* Fe3CoSn8 (P422, No. 89): vdW-DF-C09 (remark: not the ground state; doubtful: it includes the strain energy of another functional's geometry) formation energy referenced to the I4/mcm phases of FeSn2 and CoSn2 19.62 meV atom⁻¹